DFT results

[r²SCAN+rVV10] tetragonal (P42/nmc) HfO2 with Gd on 12.5% of the cation sites and compensating vacancies on 3.12% of the O sites, clamped to the polar phase's (111) plane at -2% biaxial strain, in its own lowest orientation, one quasi-random Hf28Gd4O62 cell (remark: the tetragonal cell is distorted, and is tetragonal only on average): density = 10.337 g cm⁻³, effective polar optical phonon frequency = 247 cm^-1
[PBE0-D3(BJ)//ωB97X-D3(BJ)] electron-impact ion-pair formation of Ru⁺ and Cl⁻ from gas-phase RuCl (remark: not checked against measurements; an atom's spin-orbit lowering may be too small): 0 K thermochemical threshold energy = 7.49 eV
[DFT (PBEsol)] fcc platinum, Mg-vacancy complex, lowest-energy structure on the migration pathway (remark: a rival form or path lies close; this method missed its lab check): relaxation volume ΔV_rel = -7.1 Å3
[r²SCAN+rVV10] hydrogenated amorphous silicon carbonitride (SiCN:H) with 21% H (modelled as Si46N32C26H28), reaction Si-N + HF → Si-F + H-N of one molecule with one Si-N bond, at one 1.79 Å bond picked for a low product, with the attacked Si bonded to 1 H and 3 N, and the leaving N to 3 Si at angles of 89° and 120° to the bond, at the transition state (remark: the glass is a bond-switching model; the highest of 2 saddles): partial charge of the attacked silicon from Bader analysis = 2.97 e, Bader charge on the leaving N atom = -2.29 e, Bader charge on the F atom of the molecule = -0.80 e, Bader charge on the transferred H atom = 0.74 e